Calculations on the C_Al–Zr_Al pair in α-Al2O3 in R-3c, #167 (charge -1, spin 1/2, about C1 symmetry, nucleus: O with 3 Al at 1.77 to 1.88 Å, 2.45 Å from the atom with the most spin) with HSE (remark: this charge is never the stable one) yield a p contribution to the site's PAW-sphere spin magnetisation of 0.022 electrons.

With HSE, we obtain for N on O's site next to Zr on Si's site in alpha-quartz SiO2 in P3221 (charge +2, spin 1/2, about C1 symmetry, nucleus: O with 2 Si at 1.58 to 1.64 Å, 2.75 Å from the atom with the most spin) a p contribution to the site's PAW-sphere spin magnetisation of 0.018 electrons.

With HSE, we obtain for the Pd_Zr defect in baddeleyite (ZrO2) (charge +2, spin 1, about C1 symmetry, nucleus: O with 3 Zr at 2.03 to 2.22 Å, 2.72 Å from the atom with the most spin) (remark: a lower, rearranged state exists) a p contribution to the site's PAW-sphere spin magnetisation of 0.053 electrons.

With HSE, we obtain for Co on Hf's site in HfZrO4 in Pc (polar orthorhombic phase, Hf and Zr in alternate (001) planes, charge -2, spin 3/2, about C1 symmetry, nucleus: O with 2 Zr at 2.08 to 2.20 Å, 1 Hf at 2.16 Å and 1 Co at 2.28 Å, 2.28 Å from the atom with the most spin) a p contribution to the site's PAW-sphere spin magnetisation of 0.020 electrons.

With HSE, we obtain for the Al_Ga–Fe_Ga pair in wurtzite GaN in P63mc, #186 (charge 0, spin 5/2, about C1 symmetry, nucleus: N with 3 Ga at 1.95 Å and 1 Fe at 1.97 Å, 1.97 Å from the atom with the most spin) a p contribution to the site's PAW-sphere spin magnetisation of 0.100 electrons.

Calculations on the Hf_Ga–Li_Ga pair in β-Ga2O3 (charge +1, spin 1, on the Ga site with 4 O at a mean 1.84 Å and the Ga site with 6 O at a mean 2.00 Å, about C1 symmetry, nucleus: O with 2 Ga at 1.89 to 2.01 Å and 1 Li at 1.93 Å, 2.99 Å from the atom with the most spin) with HSE yield a p contribution to the site's PAW-sphere spin magnetisation of 0.678 electrons.

With HSE, we obtain for the Ti_Al–Zr_Al pair in wurtzite AlN in P63mc, #186 (charge +1, spin 1/2, about Cs symmetry, nucleus: N with 2 Al at 1.87 Å, 1 Zr at 2.03 Å and 1 Ti at 2.07 Å, 2.07 Å from the atom with the most spin) a p contribution to the site's PAW-sphere spin magnetisation of 0.001 electrons.

Calculations on the Au_Mg defect in rock-salt MgO (charge +2, spin 1/2, about D4h symmetry, nucleus: O with 5 Mg at 2.08 to 2.13 Å and 1 Au at 2.21 Å, 2.21 Å from the atom with the most spin, mean of 2 alike) with HSE yield a p contribution to the site's PAW-sphere spin magnetisation of 0.207 electrons.

With HSE, we obtain for the Ge_La–Si_La pair in A-La2O3 (charge -1, spin 1/2, about C1 symmetry, nucleus: O with 1 Ge at 1.95 Å and 3 La at 2.40 to 2.43 Å, 1.95 Å from the atom with the most spin) (remark: this charge is never the stable one) a p contribution to the site's PAW-sphere spin magnetisation of 0.032 electrons.

Calculations on the Zr_Hf–O_i pair in polar orthorhombic HfO2 in Pca21, #29 (charge -1, spin 1/2, about C1 symmetry, nucleus: O with 1 O at 2.00 Å, 2 Hf at 2.06 to 2.07 Å and 1 Zr at 2.32 Å, part of the defect, 2.0 Å from the atom with the most spin) with HSE (remark: this charge is never the stable one; the electron may be partly the host's own) yield a p contribution to the site's PAW-sphere spin magnetisation of 0.316 electrons.

Calculations on the Al_Ti–Y_Ti pair in anatase TiO2 in I41/amd, #141 (charge -1, spin 1/2, about Cs symmetry, nucleus: O with 1 Al at 1.89 Å and 2 Ti at 1.89 to 1.99 Å, 2.64 Å from the atom with the most spin, mean of 2 alike) with HSE (remark: this charge is never the stable one) yield a p contribution to the site's PAW-sphere spin magnetisation of 0.028 electrons.

Calculations on the Hf_Ge–v_O pair in alpha-quartz GeO2 (charge +1, spin 1/2, about C1 symmetry, nucleus: O with 2 Ge at 1.74 to 1.75 Å, 3.36 Å from the atom with the most spin) with HSE (remark: this charge is never the stable one) yield a p contribution to the site's PAW-sphere spin magnetisation of 0.003 electrons.

Calculations on the Cr_Si defect in sinoite (Si2N2O) (charge +1, spin 1/2, about C1 symmetry, nucleus: N with 1 Cr at 1.75 Å and 2 Si at 1.77 Å, 1.75 Å from the atom with the most spin) with HSE yield a p contribution to the site's PAW-sphere spin magnetisation of -0.081 electrons.

Calculations on the B_Si–Si_Hf pair in hafnon (HfSiO4) (charge -2, spin 1/2, about Cs symmetry, nucleus: O with 2 Si at 1.63 to 1.80 Å and 1 Hf at 2.38 Å, 1.8 Å from the atom with the most spin) with HSE yield a p contribution to the site's PAW-sphere spin magnetisation of 0.032 electrons.

With HSE, we obtain for the Mg_C–O_C pair in cubic diamond (C) (charge +2, spin 1, about C3v symmetry, nucleus: O with 3 C at 1.58 Å and 1 Mg at 1.77 Å, part of the defect, 3.03 Å from the atom with the most spin) a p contribution to the site's PAW-sphere spin magnetisation of 0.003 electrons.

With HSE, we obtain for the Cu_Zn–Li_Zn pair in wurtzite ZnO (charge 0, spin 1, about Cs symmetry, nucleus: O with 1 Cu at 1.92 Å and 3 Zn at 1.98 to 2.00 Å, 1.92 Å from the atom with the most spin) a p contribution to the site's PAW-sphere spin magnetisation of 0.081 electrons.

Calculations on the Ag_Sn defect in rutile SnO2 (charge -1, spin 1, about D2h symmetry, nucleus: O with 3 Sn at 2.04 to 2.08 Å, 4.69 Å from the atom with the most spin, mean of 2 alike) with HSE yield a p contribution to the site's PAW-sphere spin magnetisation of 0.013 electrons.

With HSE, we obtain for the Ca_Y defect in cubic Y2O3 (charge 0, spin 1/2, on the Y site with 6 O at a mean 2.28 Å, about C1 symmetry, nucleus: O with 3 Y at 2.24 to 2.28 Å and 1 Ca at 2.37 Å, 2.96 Å from the atom with the most spin) (remark: a lower, rearranged state exists) a p contribution to the site's PAW-sphere spin magnetisation of 0.024 electrons.